crystal & space group & system & functional & electron affinity χ [eV] \\
\hline
In$_3$Ga$_3$S$_2$Se$_4$ & Cm & sheet, 1 layer & r²SCAN+D3(BJ) & 4.1 \\